Calculated properties

DFT-HSE06 run on melt-quenched amorphous Al2HfO5, S on the O site, mean over sites (remark: this method failed its lab check; a learned potential made the glass) finished: charge-state transition level (+2/+1) referenced to the VBM = 2.53 eV, charge-state transition level (+2/+1) under the CBM = 3.21 eV, charge-state transition level (+1/0) referenced to the VBM = 1.55 eV, donor ionization energy (+1/0) = 4.18 eV, charge-state transition level (+2/0) referenced to the VBM = 2.04 eV, charge-state transition level (+2/0) under the CBM = 3.69 eV
DFT-HSE06 run on melt-quenched amorphous La2Hf2O7, N interstitial defect, mean over sites (remark: this method missed its lab check; a learned potential made the glass) finished: vertical defect level above E_v, charge state +1 to 0 = 3.95 eV, vertical (Franck–Condon) +1 → 0 transition level below the CBM = 1.38 eV, vertical defect level above E_v, charge state 0 to +1 = 0.79 eV, vertical (Franck–Condon) 0 → +1 transition level below the CBM = 4.54 eV, vertical defect level above E_v, charge state 0 to -1 = 4.08 eV, vertical (Franck–Condon) 0 → -1 transition level below the CBM = 1.25 eV
r2SCAN+rVV10 run on melt-quenched amorphous Se-Ge-Te (31 at.% Ge and 17 at.% Te, balance Se) (remark: a learned potential made the glass) finished: specific mass = 4.46 g/cm^3
r2SCAN+rVV10 run on melt-quenched amorphous indium hafnium silicon oxide (In0.59Hf0.24Si0.17O1.705) (remark: a learned potential made the glass) finished: Cahill-Watson-Pohl minimum thermal conductivity at T = 300 K = 0.86 W/(m K), glass-limit thermal conductivity from Cahill's formula for T ≫ Θ_D = 0.95 W/(m K), longitudinal speed of sound = 4.71 km/s, transverse sound velocity = 2.37 km/s
r2SCAN+rVV10 run on melt-quenched amorphous hafnium zirconium aluminum oxide (Hf0.7Zr0.2Al0.1O1.95) (remark: a learned potential made the glass; this method failed its lab check; its conductivities tend to be low) finished: Allen–Feldman thermal conductivity κ_AF at 300 K = 0.885 W/(m K), D_th at 300 K = 0.346 mm²/s
r2SCAN+rVV10 run on amorphous Ge16Ag13Te42Se29 (remark: a learned potential made the glass; this method failed its lab check; its conductivities tend to be low) finished: thermal conductivity at 600 K from Allen-Feldman theory = 0.146 W/(m K)
r2SCAN+rVV10 run on melt-quenched amorphous titanium aluminum oxide (Ti0.51Al0.49O1.755) (remark: a learned potential made the glass) finished: specific mass = 3.67 g/cm^3
r2SCAN+rVV10 run on melt-quenched amorphous In-Hf-O (cation ratio In:Hf = 91:9) (remark: a learned potential made the glass) finished: harmonic vibrational heat capacity per unit mass at 500 K = 0.399 J/g·K, harmonic vibrational heat capacity per unit mass at 600 K = 0.410 J/g·K
r2SCAN with HSE06's shift run on melt-quenched amorphous Hf34.1Mg2.6O48.8N14.6 (remark: a learned potential made the glass) finished: computed E_g (Tauc) = 3.786 eV, refractive index at a wavelength of 633 nm = 2.248
r2SCAN+rVV10 run on melt-quenched amorphous aluminum silicon oxide (Al0.72Si0.28O1.64) (remark: a learned potential made the glass) finished: Cahill-Watson-Pohl minimum thermal conductivity at T = 300 K = 1.3 W/(m K), glass-limit thermal conductivity from Cahill's formula for T ≫ Θ_D = 1.7 W/(m K), longitudinal speed of sound = 7.36 km/s, transverse sound velocity = 4.16 km/s
r2SCAN+rVV10 run on amorphous HfAlON (22.4 at.% Hf, 19 at.% Al, 29.3 at.% O and 29.3 at.% N) (remark: a learned potential made the glass; this method failed its lab check; its conductivities tend to be low) finished: thermal conductivity at 600 K from Allen-Feldman theory = 0.972 W/(m K)
r2SCAN+rVV10 run on amorphous Hf66Si25Al9 oxide (remark: a learned potential made the glass; this method failed its lab check; its conductivities tend to be low) finished: thermal conductivity at 100 K from Allen-Feldman theory = 0.352 W/(m K), thermal conductivity at 150 K from Allen-Feldman theory = 0.485 W/(m K), thermal conductivity at 200 K from Allen-Feldman theory = 0.588 W/(m K), thermal conductivity at 250 K from Allen-Feldman theory = 0.664 W/(m K), thermal conductivity at 400 K from Allen-Feldman theory = 0.795 W/(m K), thermal conductivity at 500 K from Allen-Feldman theory = 0.839 W/(m K)